With transition-state theory on optB88-vdW//r²SCAN+rVV10, we obtain for tetrakis(dimethylamido)titanium adsorbed on disordered RuO2 on Ru(0001) with an OH density of 3.8 nm⁻² (ruthenium native-oxide model) (1.57 nm² cell, gas at 10 Pa) (remark: not checked against measurements; includes a change of the surface's moments; includes a rearrangement of the surface; its electronic state is in doubt; one patch of a glass that a learned potential made) a log10 of the equilibrium fractional coverage by the intact molecule, ignoring reactions (250 °C) of 0.0.
Calculations on diethylzinc adsorbed on a full inhibitor layer of aniline (bound by aniline + OH* → C6H6N* + H2O; 4.2 per nm²), less one molecule per cell, on a-HfO2 slab with 6.7 surface OH per nm² (1.19 nm² cell, gas at 10 Pa) with transition-state theory on rev-vdW-DF2//r²SCAN+rVV10 (remark: not checked against measurements; one patch of a glass that a learned potential made; with estimated vibrations) yield a log10 of the equilibrium fractional coverage by the intact molecule, ignoring reactions (250 °C) of -8.3.